Computed values

Crystal & Symmetry & System & Functional & Result \\
\hline
Y6RhIn2 & P-62m & - & PBEsol & D(E) averaged from about 0.4 eV below to about 0.4 eV above E$_F$ 1.322 states/eV per atom \\
orthorhombic Ba$_2$Zn$_7$In & C222, orthorhombic & lanthanum-on-barium substitution, 1 out of 6 & r2SCAN & D(E) averaged from about 0.4 eV below to about 0.4 eV above E$_F$ 0.553 states/eV per atom \\
tetragonal Pu$_3$Si$_2$ & P4/mbm, tetragonal & - & PBEsol & D(E) averaged from about 0.4 eV below to about 0.4 eV above E$_F$ 3.042 states/eV per atom; spin polarization near the Fermi level 75.54 %; maximum local spin moment 4.912 Bohr magnetons \\
orthorhombic Ba$_2$CuGa$_3$Al$_4$ & C222, orthorhombic & thallium-on-gallium substitution (5-fold site), 1 out of 9 & HSEsol & D(E) averaged from about 0.4 eV below to about 0.4 eV above E$_F$ 0.292 states/eV per atom \\